| crystal | symmetry | system | theory | result |
|---|---|---|---|---|
| Y6CrO12 | R-3 | - | DFT-r2SCAN | ΔE_f -3.4 eV per atom |
| Al3 F18 Na1 Si2 | P-3m1, no. 164 | - | DFT-r2SCAN | net spin moment 0.0 μ_B/atom |
| MnHfTi4O12 | Cmmm | (100) surface, on: anion | r2SCAN+U | anion-site hydrogen adsorption energy ΔE_ads -2.92 eV |
| F1 I1 Pt2 Sb2 Sr3 | R3m, no. 160 | - | r2SCAN+rVV10 | ΔE_f -1.6 eV per atom |